Computed values

At the GGA-PBEsol level, trigonal rhodium platinum lead antimonide Rh₃PtPbSb₃ (P3m1, no. 156) shows a calculated band-gap energy of 0.00 eV. According to HSE06, rhombohedral thallium lanthanum oxide TlLaO₂ (R3̄m, no. 166) has a calculated band-gap energy of 2.76 eV. According to r²SCAN+rVV10, pyrite-type ZnSe₂ has a calculated band-gap energy of 1.12 eV. According to r²SCAN, tetragonal radium tin phosphide RaSn₂P₂ (P4₂mc, no. 105) has a calculated band-gap energy of 1.28 eV. According to r²SCAN+D4, monoclinic Ti₂O₃(C₂O₄) (C2/m, no. 12) has a calculated band-gap energy of 2.87 eV. At the HSE06 level, monoclinic Ac(CN₂)Cl (P2₁/m, no. 11) shows a calculated band-gap energy of 5.05 eV. According to DD-r²SCANH with spin-orbit coupling, triclinic RbH₂PO₃ (P1, no. 1) has a calculated band-gap energy of 10.25 eV. According to HSE06, rhombohedral KH₃Cl₄ (R3m, no. 160) has a calculated band-gap energy of 7.02 eV. According to r²SCAN+D4, tetragonal tantalum telluride Ta₂Te (P4/mmm, no. 123) has a calculated band-gap energy of 0.00 eV. At the r²SCAN+rVV10 level, NaCrSn2Se6 (P-31m) shows a calculated band-gap energy of 1.24 eV. According to r²SCAN, hexagonal lithium antimonide Li₅Sb (P6/mmm, no. 191) has a calculated band-gap energy of 0.00 eV. According to HSE06, trigonal cesium tin fluoride Cs₂SnF₆ (P3̄m1, no. 164) has a calculated band-gap energy of 8.05 eV. At the HSE06 level, tetragonal strontium sulfide SrS₃ (P4̄2₁m, no. 113) shows a calculated band-gap energy of 2.60 eV. At the r²SCAN+rVV10 level, tetragonal magnesium ruthenium germanide MgRuGe (I4mm, no. 107) shows a calculated band-gap energy of 0.00 eV. At the r²SCAN+rVV10 level, orthorhombic P₂O₃S₂ (Ccc2, no. 37) shows a calculated band-gap energy of 4.53 eV. According to r²SCAN, tetragonal Ru-Pd-Al compound RuPdAl₂ (P4/mmm, no. 123) has a calculated band-gap energy of 0.00 eV. According to GGA-PBE, Li2AlB2 (R-3m) has a calculated band-gap energy of 0.00 eV. According to DD-RSH-CAM with spin-orbit coupling, triclinic Ga₄P₄Se₃S₁₃ (P1, no. 1) has a calculated band-gap energy of 3.56 eV. According to HSE06, Sr3WO4F4 (I-42m) has a calculated band-gap energy of 6.91 eV. According to HSE06, RbCdBO3 (P213) has a calculated band-gap energy of 3.28 eV. According to r²SCAN+rVV10, MgBe2Cl6 (P21/c) has a calculated band-gap energy of 5.70 eV. At the HSE06 level, tetragonal ZnAlBO₄ (I4̄, no. 82) shows a calculated band-gap energy of 6.01 eV. According to r²SCAN+rVV10, Hg5Re2O10 (P21/c) has a calculated band-gap energy of 1.79 eV. At the HSE06 level, monoclinic WTeO₆ (P2₁/c, no. 14) shows a calculated band-gap energy of 3.44 eV.